DFT results

At the Stillinger-Weber (force field) level, orthorhombic Cd4ZnS2Se3 [No. 44] shows a lowest zone-center optical phonon frequency (negative if imaginary) of 68.48 cm⁻¹.
According to PET-MAD-S 1.6 (machine-learned potential), SnGe2SeTe2 [P3m1] has a lowest zone-center optical phonon frequency (negative if imaginary) of 46.56 cm⁻¹.
According to PET-MAD-S 1.6 (machine-learned potential), Sn2Ge3S2Te3 [Cm] has a lowest zone-center optical phonon frequency (negative if imaginary) of 41.50 cm⁻¹.
At the PET-OMat-S (machine-learned potential) level, tetragonal PtSi4 [No. 125] shows a lowest zone-center optical phonon frequency (negative if imaginary) of 98.74 cm⁻¹.
At the LDA level, Zn2SeTe [P3m1] shows a lowest zone-center optical phonon frequency (negative if imaginary) of 43.79 cm⁻¹.
At the MACE-MPA-0 (machine-learned potential) level, rhombohedral NaSbSeTe [No. 160] shows a lowest zone-center optical phonon frequency (negative if imaginary) of 68.10 cm⁻¹.
According to PET-OMAD-S (machine-learned potential), orthorhombic YSc3InN5 [No. 44] has a lowest zone-center optical phonon frequency (negative if imaginary) of 103.8 cm⁻¹.
According to PET-OMAD-S (machine-learned potential), orthorhombic MgYRu [No. 63] (remark: doubtful: it relaxed to a cell whose proportions differ from the given one's by over 8%) has a lowest zone-center optical phonon frequency (negative if imaginary) of -56.63 cm⁻¹.
According to PET-OMat-S (machine-learned potential), hexagonal Sc2SeTe2 [No. 187] has a lowest zone-center optical phonon frequency (negative if imaginary) of 51.94 cm⁻¹.
At the PET-OMat-S (machine-learned potential) level, monoclinic Ni2Cu5 [No. 12] shows a lowest zone-center optical phonon frequency (negative if imaginary) of 114.2 cm⁻¹.
At the SevenNet-0 (machine-learned potential) level, orthorhombic V2SeS [No. 59] shows a lowest zone-center optical phonon frequency (negative if imaginary) of 86.46 cm⁻¹.
According to MACE-MPA-0+D3(BJ) (machine-learned potential), RbKCu2O4 [Amm2] (remark: doubtful: it relaxed to a cell whose proportions differ from the given one's by over 8%) has a lowest zone-center optical phonon frequency (negative if imaginary) of 71.61 cm⁻¹.
According to PET-MAD-S 1.6+D3(BJ) (machine-learned potential), monoclinic CdTiCl6 [No. 5] has a lowest zone-center optical phonon frequency (negative if imaginary) of 40.05 cm⁻¹.
According to PET-MAD-S 1.6+D3(BJ) (machine-learned potential), WMoS2Te2 [Cm] has a lowest zone-center optical phonon frequency (negative if imaginary) of 88.46 cm⁻¹.
At the PET-OMat-S (machine-learned potential) level, trigonal CdMnTe2 [No. 164] shows a lowest zone-center optical phonon frequency (negative if imaginary) of 57.92 cm⁻¹.
According to SevenNet-l3i5 (machine-learned potential), rhombohedral scandium aluminate [No. 161] has a lowest zone-center optical phonon frequency (negative if imaginary) of 228.3 cm⁻¹.